Calculated properties

compound; symmetry; case; theory; magnetization M [μB/atom]
KV2S2O; P4/mmm, #123; +0.8% biaxial strain in the (001) plane; HSE03; 0.0